Simulation summary

compound & symmetry & theory & formation enthalpy [eV per atom] \\
\hline
Ag2 S3 & Fdd2 & r2SCAN+rVV10 & 0.02 \\